With r²SCAN+rVV10 with HSE06 band edges, we obtain for P-1 In4Sn3O12(001) on Cc Cu2GeS3(010) a VBM of In₄Sn₃O₁₂ relative to Cu₂GeS₃ of -2.57 eV and a CBM of In₄Sn₃O₁₂ relative to Cu₂GeS₃ of -1.02 eV.